Calculated properties

We ran r2SCAN on Te_{O} in bixbyite In₂O₃ (total magnetization (μB): 0 for q = +6, 1 for q = +5, metastable minimum for q = +6) (remark: it has rearranged away from the named sites; a lower state was found; one charge is never the lowest (negative U); an unsure charge correction; one vibration describes it poorly; such values missed their lab check) and found that its Huang–Rhys factor in charge state +6, starting from the geometry of charge state +5 is 46, its effective phonon energy ħΩ in charge state +6, along the +6/+5 configuration coordinate is 27 meV and its effective phonon energy ħΩ in charge state +5, along the +6/+5 configuration coordinate is 24 meV. When N_{O} in zircon-type HfO₄Si (total spin moment of 1 μB in the +4 charge state and 2 μB in the +3 charge state) is calculated with HISS (remark: it has rearranged away from the named sites; the same atoms are lower as another defect; one charge is never the lowest (negative U); the spin is unsure; one vibration describes it poorly; from an extrapolated curve; such values missed their lab check), the Huang–Rhys factor in charge state +4, starting from the geometry of charge state +3 is 72. We ran HSE06 on N on O's site in monoclinic ZrO2 [P21/c] (on the O site with 3 Zr neighbours at a mean 2.09 Å, net spin 0 μB at charge +3 and 1 μB at charge +2, in a metastable form at charge +2) (remark: one charge is never the lowest (negative U); the spin is unsure; a lower electronic state was found; one vibration describes it poorly; from an extrapolated curve; such values missed their lab check) and found that its Huang–Rhys factor in charge state +2, starting from the geometry of charge state +3 is 110. When the (N_{O}–Fᵢ) defect complex in α-quartz O₂Si [P3₂21] (total spin moment of 1 μB in the -1 charge state and 0 μB in the -2 charge state) is calculated with DD-r²SCAN (remark: it has rearranged away from the named sites; the pair isn't bound at some charges; one vibration describes it poorly; such values missed their lab check), the Huang–Rhys factor in charge state -1, starting from the geometry of charge state -2 is 52, the effective phonon energy ħΩ in charge state -1, along the -1/-2 configuration coordinate is 27 meV, the Huang–Rhys factor in charge state -2, starting from the geometry of charge state -1 is 73, the effective phonon energy ħΩ in charge state -2, along the -1/-2 configuration coordinate is 32 meV, the luminescence band width at 0 K for capture of an electron by the defect with charge -1 is 0.52 eV and the full width at half maximum of the emission band at 0 K for hole capture at charge -2 is 0.48 eV. We ran DD-r²SCAN on the (Al_{Hf}–Al_{Hf}) defect complex in monoclinic HfO₂ (total magnetization (μB): 1 for q = -1, 0 for q = -2, metastable minimum for q = -2) (remark: one charge is never the lowest (negative U); one vibration describes it poorly; such values missed their lab check) and found that its Huang–Rhys factor in charge state -1, starting from the geometry of charge state -2 is 28, its effective phonon energy ħΩ in charge state -1, along the -1/-2 configuration coordinate is 40 meV, its Huang–Rhys factor in charge state -2, starting from the geometry of charge state -1 is 39, its effective phonon energy ħΩ in charge state -2, along the -1/-2 configuration coordinate is 50 meV and its luminescence band width at 0 K for capture of an electron by the defect with charge -1 is 0.50 eV. When the (P_{C}–Cᵢ) defect complex in 4H-CSi (C k-site, spin moment 0 μB at q = +3, 1 μB at q = +2, not the ground-state structure at q = +3 but a metastable one) is calculated with r2SCAN (remark: it has rearranged away from the named sites; the pair isn't bound at some charges; one vibration describes it poorly; one charge would lose its carrier to a band; such values missed their lab check), the Huang–Rhys factor in charge state +3, starting from the geometry of charge state +2 is 14, the effective phonon energy ħΩ in charge state +3, along the +3/+2 configuration coordinate is 36 meV, the Huang–Rhys factor in charge state +2, starting from the geometry of charge state +3 is 11 and the effective phonon energy ħΩ in charge state +2, along the +3/+2 configuration coordinate is 58 meV. We ran r2SCAN on F_{O} in α-quartz GeO₂ (total spin moment of 0 μB in the +1 charge state and 1 μB in the 0 charge state) (remark: one charge is never the lowest (negative U); one vibration describes it poorly; such values missed their lab check) and found that its Huang–Rhys factor in charge state +1, starting from the geometry of charge state 0 is 80, its effective phonon energy ħΩ in charge state +1, along the +1/0 configuration coordinate is 26 meV, its effective phonon energy ħΩ in charge state 0, along the +1/0 configuration coordinate is 21 meV and its full width at half maximum of the emission band at 0 K for hole capture at charge 0 is 0.54 eV. We ran DD-r²SCAN on C_{Al} in corundum (Al₂O₃) (total magnetization (μB): 0 for q = -1, 1 for q = -2, metastable minimum for q = -1) (remark: it has rearranged away from the named sites; one charge is never the lowest (negative U); one vibration describes it poorly; such values missed their lab check) and found that its Huang–Rhys factor in charge state -1, starting from the geometry of charge state -2 is 32, its effective phonon energy ħΩ in charge state -1, along the -1/-2 configuration coordinate is 89 meV, its Huang–Rhys factor in charge state -2, starting from the geometry of charge state -1 is 24, its effective phonon energy ħΩ in charge state -2, along the -1/-2 configuration coordinate is 87 meV and its full width at half maximum of the emission band at 0 K for hole capture at charge -2 is 0.62 eV. We ran HISS on C on O's site in HfZrO4 [Pc] (on the O site with 1 Hf + 2 Zr neighbours at a mean 2.11 Å, net spin 0 μB at charge 0 and 1 μB at charge -1, in a metastable form at charge -1) (remark: one charge is never the lowest (negative U); a lower electronic state was found; one vibration describes it poorly; from an extrapolated curve; such values missed their lab check) and found that its Huang–Rhys factor in charge state -1, starting from the geometry of charge state 0 is 87. When Hᵢ in wurtzite BeO (total magnetization (μB): 0 for q = +1, 1 for q = 0, metastable minimum for q = +1) is calculated with HSE06 (remark: one charge is never the lowest (negative U); one vibration describes it poorly; such values missed their lab check), the Huang–Rhys factor in charge state +1, starting from the geometry of charge state 0 is 20, the effective phonon energy ħΩ in charge state +1, along the +1/0 configuration coordinate is 209 meV, the effective phonon energy ħΩ in charge state 0, along the +1/0 configuration coordinate is 107 meV and the full width at half maximum of the emission band at 0 K for hole capture at charge 0 is 0.78 eV. When the (Si_{C}–Hᵢ) defect complex in diamond (C) (total magnetization (μB): 0 for q = +1, 1 for q = 0, metastable minimum for q = +1) is calculated with r2SCAN (remark: the pair isn't bound at some charges; one vibration describes it poorly; such values missed their lab check), the Huang–Rhys factor in charge state +1, starting from the geometry of charge state 0 is 3.9, the effective phonon energy ħΩ in charge state +1, along the +1/0 configuration coordinate is 134 meV, the Huang–Rhys factor in charge state 0, starting from the geometry of charge state +1 is 15, the effective phonon energy ħΩ in charge state 0, along the +1/0 configuration coordinate is 132 meV and the full width at half maximum of the emission band at 0 K for hole capture at charge 0 is 0.16 eV. When the (B_{Si}–Cᵢ) defect complex in diamond cubic Si [Fd-3m] (total spin moment of 0 μB in the +1 charge state and 1 μB in the 0 charge state) is calculated with HISS (remark: one vibration describes it poorly; such values missed their lab check), the Huang–Rhys factor in charge state +1, starting from the geometry of charge state 0 is 5.1, the effective phonon energy ħΩ in charge state +1, along the +1/0 configuration coordinate is 47 meV and the effective phonon energy ħΩ in charge state 0, along the +1/0 configuration coordinate is 48 meV.